Formula, System, Method, Remark, Molecular adsorption energy (negative if bound) [eV]
bare Cu(111), "tetrakis(tert-butoxo)hafnium adsorbed on a full inhibitor layer of acetic acid (bound by AcOH → C2H3O2* + ½ H2; 6.7 per nm²), 1.48 nm² cell", r2SCAN+rVV10, not checked against measurements, -0.68
a-SiO2 slab with 4.1 surface OH per nm², "bis(cyclopentadienyl)dihydridomolybdenum adsorbed on a full inhibitor layer of (dimethylamino)trimethylsilane (bound by SiMe3(NMe2) + H* → SiC3H9* + C2H7N; 2.8 per nm²), less one molecule per cell,, 1.45 nm² cell", optB88-vdW//r2SCAN+rVV10, not checked against measurements; one patch of a glass that a learned potential made; the slab has a lower form, -0.93
"bare tetragonal W2N(001), of the β-Mo2N type", "MoO2Cl2 adsorbed, 1.46 nm² cell", RPBE//r2SCAN+rVV10, not checked against measurements; its electronic state is in doubt; the slab has a lower form, -4.20
clean ruthenium (0001) surface, "trichloro(cyclopentadienyl)hafnium adsorbed, 1.01 nm² cell", rev-vdW-DF2//r2SCAN+rVV10, this method missed its lab check on desorption; the adsorbed molecule has a nearly broken bond, -3.04
"NH2/NH-terminated amorphous Si3N4 (4.3 NH2/nm², 4.3 NH/nm²)", "bis(ethylcyclopentadienyl)ruthenium adsorbed on a full inhibitor layer of butanoic acid (bound by nPrCOOH + NH2* → C4H7O2* + NH3; 4.3 per nm²), less one molecule per cell,, 1.16 nm² cell", optB88-vdW//r2SCAN+rVV10, not checked against measurements; one patch of a glass that a learned potential made; the slab has a lower form, -1.01
clean molybdenum (110) surface, "tricarbonyl(trimethylenemethane)ruthenium adsorbed on a full inhibitor layer of butanal (bound by butanal → C4H7O* + ½ H2; 5.9 per nm²), less one molecule per cell,, 1.54 nm² cell", r2SCAN+rVV10, not checked against measurements, -0.38
clean tungsten (110) surface, "SiH3(NSi2H6) adsorbed on a full inhibitor layer of (dimethylamino)trimethylsilane (bound by SiMe3(NMe2) → SiC5H14N* + ½ H2; 2.0 per nm²), less one molecule per cell,, 1.48 nm² cell", rev-vdW-DF2//r2SCAN+rVV10, not checked against measurements, -6.01
bare TiN(100), "bis(ethylcyclopentadienyl)ruthenium adsorbed on a full inhibitor layer of butyltrihydroxysilane (bound by Si(nBu)(OH)3 → SiC4H11O3* + ½ H2; 5.6 per nm²), 1.78 nm² cell", optB88-vdW//r2SCAN+rVV10, not checked against measurements; its electronic state is in doubt, -0.66